First-principles data

When ZnSiPAs [Cc] is calculated with r²SCAN, the wavenumber of the lowest-lying optical phonon at the Brillouin zone centre (negative if imaginary) is 93.51 cm^-1.

When FeCo4Sn5 [P4/mmm] is calculated with PET-OMat-S (machine-learned potential), the wavenumber of the lowest-lying optical phonon at the Brillouin zone centre (negative if imaginary) is 29.09 cm^-1.

We ran SevenNet-0 (machine-learned potential) on BeCu3O4 [P-43m] and found that its wavenumber of the lowest-lying optical phonon at the Brillouin zone centre (negative if imaginary) is 90.46 cm^-1.

We ran PET-OMat-S (machine-learned potential) on Y2Co3NiSi4 [C222] and found that its wavenumber of the lowest-lying optical phonon at the Brillouin zone centre (negative if imaginary) is 121.3 cm^-1.